Computed values

rhombohedral YLuPdZnO₆ in R3, no. 146; r2SCAN meta-GGA; mean atomic volume 12 Å³/atom
tetragonal ScAlN₂ in P4̄m2, no. 115, +1% biaxial strain in the (001) plane; WC; calculated electronic band gap 2.1 eV
tetragonal Ni₆GeAs in P4/mmm, no. 123; r2SCAN meta-GGA; ρ_calc 9.348 g/cm^3; average nearest-neighbor distance 2.502 Å; lattice constant a 3.539 Å; c-axis lattice parameter 7.089 Å; mean distance d_avg of the 12 nearest atoms from the Ge site 2.502 Å
monoclinic Mg₆TeS₅ in Cm, no. 8; B3PW91 (remark: doubtful: it includes the strain energy of another functional's geometry); mixing energy relative to MgTe and MgS in the R3̄m structure 7.744 meV atom⁻¹
orthorhombic ZrCu₂Ni₂Ga in Imm2, no. 44, -1% biaxial strain in the (001) plane; r2SCAN meta-GGA; lowest ω_opt(Γ) (< 0 if imaginary) 74.87 cm-1
trigonal SnGePb₆ in P3m1, no. 156; HSE06 hybrid DFT; mean atomic volume 38 Å³/atom
BeHgZn2Te4 in P-4m2; r2SCAN+D4; hole effective mass m_h* harmonically averaged over directions 0.223 mₑ
trigonal MgLaCu₂Zn₂ in P3̄m1, no. 164; r2SCAN meta-GGA (remark: without LO-TO splitting); highest optical phonon frequency at Γ 252 cm-1
Pt2Co3 in R-3m; DFT (PBEsol); isotropic aggregate V_S 2.874 km/s; θ_D from elastic constants 409.8 K
triclinic Ga₃Bi₃Te₄Se₂ in P1̄, no. 2; r2SCAN meta-GGA; mean atomic volume 30 Å³/atom
tetragonal BaFe₂C₂ in I4/mmm, no. 139, +3% biaxial strain in the (001) plane, other dimensions held; DFT (PBEsol) (remark: without LO-TO splitting); highest optical phonon frequency at Γ 583 cm-1
open-framework Si (Si24), +1% biaxial strain in the (010) plane, other dimensions held; SCAN+rVV10; E_strained − E_unstrained 2.611 meV atom⁻¹; mean in-plane normal stress in the tension-positive convention 1.979 GPa
triclinic CdGaAlSeS₂Te in P1, no. 1; HISS; K_0 41 GPa
rhombohedral In₄AlN₅ in R3m, no. 160; r2SCAN meta-GGA; mean atomic volume 15 Å³/atom
rhombohedral HgPb₄S₅ in R3̄m, no. 166; HSE06 hybrid DFT; calculated lowest direct band-gap energy E_dir 1.014 eV; hole effective mass m_h* harmonically averaged over directions 0.318 mₑ
cubic PdIn₂ in Fm3̄m, no. 225; r2SCAN meta-GGA; single-crystal elastic constant C44 28.47 GPa; Hill-averaged Poisson ratio 0.363; v_L (polycrystal) 3.845 km/s; isotropic aggregate V_S 1.783 km/s; θ_D from elastic constants 213.8 K